First-principles data

1. Sc3NiC4 (Immm): DFT (PBE) average volume per atom 11.2 Å^3/atom
2. Mg3SnSe2Te2 (Pmmm): PET-MAD-S 1.6 (machine-learned potential) average volume per atom 25.2 Å^3/atom
3. NbHfSiGe (Pmmm): DFT (PBE) average volume per atom 17.3 Å^3/atom
4. K2BiNbO6 (Pmm2): r2SCAN meta-GGA average volume per atom 13.8 Å^3/atom
5. KZn2 (Fd-3m): DFT (PBEsol) average volume per atom 22.4 Å^3/atom
6. TaMoN2 (P-6): DFT (PBE) average volume per atom 11.3 Å^3/atom
7. wurtzite SiGe (P63mc): DFT-LDA average volume per atom 20.9 Å^3/atom
8. Cu4In3GaO8 (P-3m1), (0001)-plane biaxial strain: -0.75%: DFT (PBEsol) average volume per atom 12.9 Å^3/atom
9. B2 PdAl (Pm-3m), P = 20 GPa: PET-OMAD-S (machine-learned potential) average volume per atom 12.7 Å^3/atom
10. AgAu2 (I4/mmm): PET-MAD-S 1.6 (machine-learned potential) average volume per atom 17.7 Å^3/atom
11. Sn3GeSi2N8 (Pm), (100)-plane biaxial strain: -0.75%: DFT (PBEsol) average volume per atom 13.3 Å^3/atom
12. Ca2ScTaO6 (Pmm2): MACE-MPA-0 (machine-learned potential) average volume per atom 13.6 Å^3/atom
13. HfGeSi4O12 (C2), P = 6 GPa: DFT (PBEsol) average volume per atom 11.7 Å^3/atom
14. InGaS2 (I222): DFT-LDA average volume per atom 21.5 Å^3/atom
15. SnGe3 (P-3m1): r2SCAN meta-GGA average volume per atom 25.8 Å^3/atom
16. AgIn (P3m1), +2.4% biaxial strain in the (0001) plane: MACE-MPA-0 (machine-learned potential) average volume per atom 22.1 Å^3/atom
17. GeSi5 (P3m1): DFT (PBE) average volume per atom 20.9 Å^3/atom
18. potassium hexafluoroplumbate (Fm-3m): DFT (PBE) average volume per atom 19.4 Å^3/atom
19. Mg3SnO4 (Cm): DFT-LDA average volume per atom 13.1 Å^3/atom
20. ZrTi7N4 (Amm2), uniaxially strained by -3% along [001]: DFT (PBE) average volume per atom 12.7 Å^3/atom
21. CdPbTe2 (P3m1): DFT (PBE) average volume per atom 41.6 Å^3/atom
22. Ga3AlP3As (Cm): WC average volume per atom 21.1 Å^3/atom
23. Al3P2As (P3m1), uniaxially strained by -0.5% along [0001]: DFT (PBE) average volume per atom 21.7 Å^3/atom
24. WNbCSi (R3m), +2.4% biaxial strain in the (0001) plane: DFT (PBE) average volume per atom 13.9 Å^3/atom
25. BiRhO2S (P4mm): MACE-MPA-0 (machine-learned potential) average volume per atom 16.5 Å^3/atom
26. MgCdS2 (R3m), (10-10)-plane biaxial strain: -3%: DFT (PBEsol) average volume per atom 23.0 Å^3/atom
27. Cr3Ga9C5 (Amm2): DFT (PBE) average volume per atom 13.8 Å^3/atom
28. IrCo (R-3m): r2SCAN meta-GGA average volume per atom 12.8 Å^3/atom
29. HgCdSSe (Pmm2): SevenNet-0 (machine-learned potential) average volume per atom 28.5 Å^3/atom
30. TiCrC2 (R-3m), (11-20)-plane biaxial strain: -1.6%: DFT (PBEsol) average volume per atom 8.7 Å^3/atom
31. Sn2Mo3Ge5 (I-4m2): DFT (PBEsol) average volume per atom 23.0 Å^3/atom
32. Cd4S3Te (Amm2), (010)-plane biaxial strain: +1%: PET-OMat-S (machine-learned potential) average volume per atom 28.9 Å^3/atom